PBEsol predicts that NaNbSe2 (P6_3/mmc, #194) has a ΔHf of -1.0 eV atom⁻¹.

LDA predicts that ScIn3O6 (Cm, #8) has a ΔHf of -2.3 eV atom⁻¹.

PBEsol predicts that InGaSeTe (R3m) (remark: doubtful: it includes the strain energy of another functional's geometry) has a ΔHf of -0.4 eV atom⁻¹.

PBEsol predicts that SnGe2 (C2/m, #12) has a ΔHf of 0.0 eV atom⁻¹.

r2SCAN gives Sc3In2N5 (C2/m) a ΔHf of -1.3 eV atom⁻¹.

PBE+D3 gives a 2D sheet of Sn3S2Se4 (remark: doubtful: it includes the strain energy of another functional's geometry) a ΔHf of -0.3 eV atom⁻¹.

rev-vdW-DF2 predicts that YHf2B6 (R-3m, #166) has a ΔHf of -0.9 eV atom⁻¹.

PBEsol gives Hf4AgCu (C2/m, #12) a ΔHf of -0.1 eV atom⁻¹.